Crystal  Symmetry  Theory  Minimum Bi–neighbor distance d_min [Å]
Bi4O12Ti3  C2/m, #12  GGA-PBE  2.222